DFT results

At the DFT-HSE06 level, CuGeSiP<sub>3</sub> (Cm) shows a volume of 18.6 Å3/atom.